Task: estimate the optPBE-vdW result for La3RhAl3Sn2 (space group P-62m) (remark: doubtful: it includes the strain energy of another functional's geometry).
Answer: formation energy -0.73 eV/atom

Q: What does PET-OMat-S (machine-learned potential) give for Mo2VC2(11-20) (space group R-3m) (8.9 Å thick)?
A: The specific surface energy is 2.79 J/m².

Q: What does HSE12 give for Sc2AsTe(11-20) (space group P63/mmc) (7.8 Å thick)?
A: The electronic density of states near the Fermi level (within about 0.4 eV) is 0.395 states/eV per atom.

Q: What does PBEsol give for neutral Nb on the I site (1-fold site) in NbOBrI2 (space group C2/m) (supercell size: 30 atoms)?
A: The calculated largest gap near E_F is 0.369 eV and the calculated electronic gap between occupied and empty levels is 0.276 eV.

Task: estimate the PBEsol result for Pt incorporated on the Al sublattice in AlCu2Ti (space group Fm-3m) (1 in every 8 substituted).
Answer: substitution energy E_sub -0.43 eV

Task: estimate the HSE06 result for a neutral Ge vacancy defect (next to 4 Sn) in Si5Ge2Sn3 (space group Imm2) (supercell size: 30 atoms).
Answer: calculated electronic gap between occupied and empty levels 0.000 eV

Task: estimate the GAM result for Zn3Mg2S5(100) (space group I-4m2) (7.7 Å thick).
Answer: electron affinity χ 3.33 eV

Task: estimate the LDA result for the (001) surface of manganese disilicide (MnSi2) (space group I4/mmm) (14.6 Å thick) (remark: doubtful: it includes the strain energy of another functional's geometry).
Answer: specific surface energy 2.29 J/m²

Q: What does PBEsol give for a neutral Sr vacancy defect (13-fold site) in ZnSr4 (space group I4/mmm) (Zn-rich case, periodic cell with 25 atoms)?
A: The formation energy E_f is 1.19 eV.

Task: estimate the vdW-DF-C09 result for a neutral O vacancy defect in TiCsO6I (space group P312) (27 atoms per supercell, pure elements as reference) (remark: doubtful: it includes the strain energy of another functional's geometry).
Answer: formation energy E_f 1.09 eV

Q: What does r²SCAN give for TaNb3Rh12 (space group Im-3m)?
A: The theoretical density is 12.14 g/cm3, the average nearest-neighbor distance is 2.736 Å, the unit-cell edge length a is 7.738 Å, the mean Ta–neighbor distance (12 nearest neighbors) is 2.736 Å and the mean Nb–neighbor distance (12 nearest neighbors) is 2.736 Å.

Q: What does MS0 give for a neutral Ti vacancy defect (site 1 of 2) in Pd12FeTi3 (space group P-6m2) (supercell size: 48 atoms) (remark: doubtful)?
A: The M_tot per cell is 14.48 μB.